Relaxed structures from a DFT study of interstitial F at the metastable form of the Σ5 (310)[001] symmetric tilt grain boundary in θ-CuAl2

They can include metastable forms and reference structures, such as a clean host or a free molecule. Learned potentials proposed many of the starting structures, and made any amorphous part.

A slab (112 Al, 56 Cu and 1 F atoms), relaxed in r2SCAN with the first 24 atoms held:
169
Lattice="9.5995 0 0 -2.3999 9.4891 0 0 0 39.15" pbc="T T F"
Al 1.202 6.825 18.48
Al 6.001 6.825 18.48
Al 1.202 3.579 18.765
Al 6.001 3.579 18.765
Cu 0.028 1.049 19.015
Cu 2.376 1.049 19.015
Cu 4.827 1.049 19.015
Cu 7.175 1.049 19.015
Al -1.198 5.928 19.406
Al 3.602 5.928 19.406
Al 3.602 2.924 19.927
Al 8.401 2.924 19.927
Al -1.198 8.62 20.423
Al 3.602 8.62 20.423
Al 1.202 2.212 21.069
Al 6.001 2.212 21.069
Al 3.602 0.432 21.234
Al 8.401 0.432 21.234
Cu 0.023 4.559 21.152
Cu 2.381 4.559 21.152
Cu 4.822 4.559 21.152
Cu 7.181 4.559 21.152
Al 1.202 6.794 21.172
Al 6.001 6.794 21.172
Al -1.207 6.895 6.512
Al 3.593 6.894 6.512
Al 1.192 7.229 7.51
Al 5.992 7.229 7.51
Cu 2.393 5.014 7.649
Cu -0.007 5.013 7.653
Cu 4.793 5.013 7.653
Cu 7.193 5.014 7.65
Al 1.193 2.911 8.121
Al 5.993 2.911 8.122
Al -1.192 8.995 8.102
Al 3.606 8.995 8.102
Al 3.593 3.433 9.23
Al 8.394 3.432 9.231
Al -1.206 6.536 9.285
Al 3.593 6.535 9.286
Cu 0 1.213 9.484
Cu 2.394 1.216 9.486
Cu 4.799 1.213 9.485
Cu 7.194 1.216 9.486
Al 1.196 8.52 9.841
Al 5.997 8.521 9.841
Al 1.196 5.282 9.906
Al 5.995 5.282 9.906
Al 1.194 2.846 11.063
Al 5.995 2.845 11.063
Al -1.207 9.162 11.144
Al 3.593 9.163 11.145
Cu -0.005 6.917 11.446
Cu 2.396 6.917 11.449
Cu 4.795 6.917 11.446
Cu 7.195 6.917 11.447
Al 3.597 4.65 11.648
Al 8.397 4.649 11.647
Al 3.598 1.508 11.716
Al 8.396 1.508 11.715
Al 1.196 8.572 12.94
Al 5.996 8.573 12.939
Al 1.192 5.341 13.038
Al 5.991 5.341 13.036
Cu -0.004 3.112 13.312
Cu 2.391 3.113 13.31
Cu 4.796 3.112 13.313
Cu 7.191 3.113 13.31
Al 1.195 0.872 13.554
Al 5.995 0.871 13.553
Al -1.201 7.139 13.666
Al 3.6 7.14 13.666
Al 3.591 1.517 14.884
Al 8.39 1.518 14.885
Al 3.596 4.733 14.899
Al 8.396 4.733 14.898
Cu -0.009 8.787 15.168
Cu 2.404 8.788 15.168
Cu 4.791 8.788 15.168
Cu 7.203 8.788 15.167
Al 1.2 6.546 15.45
Al 6 6.546 15.451
Al 1.199 3.381 15.56
Al 6.001 3.38 15.562
Al 1.2 0.956 16.744
Al 6.002 0.955 16.746
Al -1.203 7.307 16.88
Al 3.598 7.308 16.88
Cu -0.005 5.031 17.147
Cu 2.408 5.032 17.149
Cu 4.794 5.032 17.148
Cu 7.208 5.032 17.148
Al 3.607 2.716 17.241
Al 8.403 2.717 17.243
Al 1.2 9.154 17.33
Al 6.001 9.153 17.33
Al 3.6 2.855 22.687
Al 8.399 2.854 22.685
Al -1.199 6.099 22.704
Al 3.604 6.097 22.709
Cu -0.001 8.316 22.798
Cu 2.401 8.313 22.8
Cu 4.802 8.316 22.804
Cu 7.199 8.314 22.801
Al 1.196 0.98 23.329
Al 5.994 0.982 23.332
Al 1.195 4.268 23.369
Al 5.995 4.264 23.367
Al 3.594 0.331 24.535
Al 8.398 0.329 24.546
Al 1.197 6.723 24.458
Al 6 6.717 24.465
Cu -0.011 2.592 24.87
Cu 2.395 2.596 24.868
Cu 4.795 2.595 24.877
Cu 7.196 2.595 24.876
Al 3.591 4.848 25.12
Al -1.215 4.851 25.11
Al -1.204 8.034 25.108
Al 3.593 8.038 25.099
Al 1.198 0.939 26.375
Al 5.992 0.937 26.381
Al 1.194 4.175 26.471
Al 5.99 4.175 26.491
Cu -0.004 6.413 26.706
Cu 2.395 6.428 26.724
Cu 4.787 6.428 26.722
Cu 7.186 6.416 26.728
Al 1.191 8.649 26.966
Al 5.996 8.652 26.976
Al 3.587 2.351 27.083
Al 8.402 2.356 27.097
Al -1.209 4.792 28.296
Al 3.596 4.772 28.274
Al -1.198 7.942 28.368
Al 3.593 7.962 28.392
Cu 0.01 0.705 28.611
Cu 2.392 0.705 28.598
Cu 4.782 0.723 28.596
Cu 7.197 0.714 28.587
Al 1.195 2.965 28.857
Al 5.982 2.954 28.887
Al 1.175 6.108 28.953
Al 5.995 6.12 28.977
Al 1.204 8.555 30.107
Al 5.999 8.572 30.128
Al 3.559 2.294 30.218
Al 8.392 2.253 30.173
Cu 0.005 4.472 30.545
Cu 2.396 4.508 30.503
Cu 4.774 4.516 30.518
Cu 7.193 4.456 30.583
Al 5.998 0.345 30.752
Al 1.23 0.402 30.842
Al -1.201 6.694 30.761
Al 3.596 6.738 30.84
Al 1.202 6.17 31.921
Al 5.989 6.174 31.937
Al 1.3 2.821 32.05
Al 5.842 2.832 31.962
Cu 7.222 8.242 32.31
Cu 0.001 8.261 32.301
Cu 2.374 8.327 32.412
Cu 4.819 8.341 32.414
Al 8.582 0.941 32.556
Al 3.478 1.017 32.606
Al 8.403 3.589 32.635
F 2.414 2.304 33.442
Al 5.995 0.722 33.49

A slab (112 Al and 56 Cu atoms), relaxed in r2SCAN with the first 24 atoms held:
168
Lattice="9.5995 0 0 -2.3999 9.4891 0 0 0 39.15" pbc="T T F"
Al 1.202 6.825 18.48
Al 6.001 6.825 18.48
Al 1.202 3.579 18.765
Al 6.001 3.579 18.765
Cu 0.028 1.049 19.015
Cu 2.376 1.049 19.015
Cu 4.827 1.049 19.015
Cu 7.175 1.049 19.015
Al -1.198 5.928 19.406
Al 3.602 5.928 19.406
Al 3.602 2.924 19.927
Al 8.401 2.924 19.927
Al -1.198 8.62 20.423
Al 3.602 8.62 20.423
Al 1.202 2.212 21.069
Al 6.001 2.212 21.069
Al 3.602 0.432 21.234
Al 8.401 0.432 21.234
Cu 0.023 4.559 21.152
Cu 2.381 4.559 21.152
Cu 4.822 4.559 21.152
Cu 7.181 4.559 21.152
Al 1.202 6.794 21.172
Al 6.001 6.794 21.172
Al -1.204 6.898 6.512
Al 3.596 6.898 6.513
Al 1.195 7.232 7.511
Al 5.995 7.233 7.511
Cu 2.396 5.016 7.65
Cu -0.004 5.016 7.653
Cu 4.795 5.016 7.654
Cu 7.196 5.016 7.651
Al 1.196 2.913 8.122
Al 5.996 2.913 8.123
Al -1.189 8.998 8.102
Al 3.609 8.998 8.103
Al 3.596 3.435 9.231
Al 8.396 3.435 9.231
Al -1.204 6.539 9.285
Al 3.595 6.538 9.286
Cu 0.002 1.216 9.485
Cu 2.396 1.219 9.487
Cu 4.801 1.215 9.485
Cu 7.196 1.218 9.487
Al 1.198 8.522 9.842
Al 5.998 8.523 9.842
Al 1.198 5.285 9.906
Al 5.998 5.284 9.906
Al 1.197 2.848 11.064
Al 5.996 2.848 11.064
Al -1.205 9.164 11.144
Al 3.595 9.164 11.144
Cu -0.003 6.919 11.446
Cu 2.397 6.918 11.449
Cu 4.797 6.919 11.446
Cu 7.197 6.919 11.447
Al 3.599 4.652 11.649
Al 8.399 4.652 11.648
Al 3.6 1.51 11.717
Al 8.398 1.51 11.716
Al 1.197 8.574 12.94
Al 5.997 8.574 12.939
Al 1.194 5.342 13.038
Al 5.994 5.343 13.037
Cu -0.003 3.113 13.313
Cu 2.392 3.115 13.31
Cu 4.798 3.113 13.313
Cu 7.192 3.114 13.31
Al 1.196 0.873 13.554
Al 5.996 0.872 13.553
Al -1.2 7.141 13.665
Al 3.601 7.141 13.666
Al 3.592 1.518 14.884
Al 8.391 1.519 14.885
Al 3.597 4.734 14.899
Al 8.396 4.734 14.898
Cu -0.008 8.788 15.169
Cu 2.405 8.789 15.167
Cu 4.792 8.789 15.168
Cu 7.204 8.789 15.167
Al 1.2 6.547 15.451
Al 6 6.547 15.451
Al 1.2 3.382 15.56
Al 6.001 3.38 15.562
Al 1.201 0.957 16.744
Al 6.002 0.955 16.746
Al -1.202 7.307 16.879
Al 3.599 7.308 16.879
Cu -0.005 5.031 17.147
Cu 2.408 5.032 17.149
Cu 4.795 5.032 17.148
Cu 7.208 5.033 17.148
Al 3.605 2.717 17.242
Al 8.404 2.718 17.242
Al 1.201 9.153 17.33
Al 6.001 9.153 17.33
Al 3.598 2.855 22.688
Al 8.4 2.852 22.684
Al -1.198 6.101 22.702
Al 3.603 6.096 22.707
Cu 0 8.316 22.798
Cu 2.402 8.312 22.797
Cu 4.801 8.315 22.805
Cu 7.2 8.315 22.797
Al 1.199 0.98 23.328
Al 5.996 0.98 23.332
Al 1.196 4.267 23.369
Al 5.995 4.264 23.366
Al 3.597 0.329 24.535
Al 8.402 0.33 24.54
Al 1.196 6.724 24.459
Al 6 6.718 24.462
Cu -0.007 2.594 24.869
Cu 2.398 2.595 24.875
Cu 4.796 2.593 24.871
Cu 7.198 2.595 24.873
Al 3.595 4.846 25.119
Al -1.21 4.854 25.109
Al -1.204 8.036 25.107
Al 3.594 8.038 25.099
Al 1.198 0.938 26.376
Al 5.994 0.936 26.377
Al 1.195 4.175 26.477
Al 5.995 4.175 26.48
Cu -0.003 6.418 26.714
Cu 2.397 6.425 26.717
Cu 4.793 6.426 26.717
Cu 7.191 6.416 26.728
Al 1.194 8.65 26.966
Al 5.994 8.65 26.961
Al 3.593 2.341 27.085
Al 8.401 2.348 27.091
Al -1.202 4.778 28.285
Al 3.608 4.774 28.258
Al -1.199 7.942 28.378
Al 3.595 7.959 28.382
Cu 0 0.688 28.598
Cu 2.391 0.706 28.615
Cu 4.788 0.714 28.587
Cu 7.196 0.711 28.595
Al 1.202 2.946 28.865
Al 6.005 2.954 28.875
Al 1.182 6.117 28.951
Al 6.001 6.114 28.976
Al 1.19 8.566 30.123
Al 5.961 8.555 30.132
Al 8.418 2.233 30.191
Al 3.6 2.316 30.193
Cu 0.011 4.461 30.514
Cu 2.411 4.519 30.477
Cu 4.787 4.51 30.506
Cu 7.203 4.44 30.576
Al 1.172 0.321 30.831
Al 5.969 0.372 30.765
Al -1.226 6.667 30.769
Al 3.589 6.734 30.822
Al 1.197 6.133 31.919
Al 5.968 6.148 31.944
Al 1.353 2.803 31.973
Al 5.842 2.859 31.997
Cu -0.036 8.198 32.312
Cu 7.182 8.213 32.326
Cu 2.348 8.301 32.388
Cu 4.782 8.331 32.419
Al 3.393 0.952 32.541
Al 8.555 0.924 32.586
Al 8.453 3.579 32.626
Al 5.924 0.721 33.486
